First-principles data

formula; space group; functional; bulk modulus [GPa]
CuAl2S3Br; Cm; PET-MAD-S 1.6 (machine-learned potential); 47
Zn3CaO4; Pm-3m; rigid-ion Morse (force field); 150
InAuSn; I4/mmm; MACE-MPA-0 (machine-learned potential); 55
Ga2Ni3Ge; P-3m1; GGA-PBEsol; 169
TaGaBa2O6; Fm-3m; PET-OMAD-S (machine-learned potential); 161
SrZn3Ga; I4mm; PET-OMat-S (machine-learned potential); 46
Ag3CuNb2; P-6m2; MACE-MPA-0 (machine-learned potential); 128
GaNaSe2O8; C2/m; MACE-MPA-0 (machine-learned potential); 35
Na2SrSbF; P4/mmm; PET-MAD-S 1.6 (machine-learned potential); 40
SnSr4S5; I4/mmm; GGA-PBEsol; 55
AlAu2La; R-3m; GGA-PBEsol; 93
LuCs3BrCl5; P1; GGA-PBEsol; 11
Au4Ca4As3P; Cm; PET-OMat-S+D3(BJ) (machine-learned potential); 68
Sn3Pt3Zr2Hf; Amm2; PET-OMAD-S (machine-learned potential); 150
Sn4TeSeS6; R3m; optPBE-vdW; 37
Cd2Hg2Ba3As4; P-3m1; r²SCAN; 44